DFT results

According to PET-MAD-S 1.6 (machine-learned potential), a neutral Ag vacancy in AuAgCuIn (space group P3m1) (36-atom cell, from the pure elements) has a formation energy of 0.62 eV. According to WC, a (0001)-cut slab of AgAu$_{8}$Zn$_{6}$ (thickness ≈ 11 Å, indices referred to the ordered cell) has a theoretical bandgap energy of 0.00 eV. According to GGA-PBEsol, the (101) facet of B$_{2}$W$_{3}$ (space group P4/mbm) (slab thickness = 5.6 Å) has an E$_{vac}$ − E$_{F}$ of 4.26 eV. At the rVV10 level, a neutral tellurium monovacancy (V$_{\mathrm{Te}}$) (site 2 of 2) in Ga$_{2}$SeTe (space group P$\bar{1}$) (cell size N$_{atoms}$ = 32) shows a mean outward NN displacement Δr around the defect of -0.161 Å and a maximum host-atom displacement Δr$_{max}$ of 0.541 Å.